First-principles data

r2SCAN+rVV10 run on rhombohedral AlCdSbTe [R3m], spin-restricted finished: calculated band gap = 1.41 eV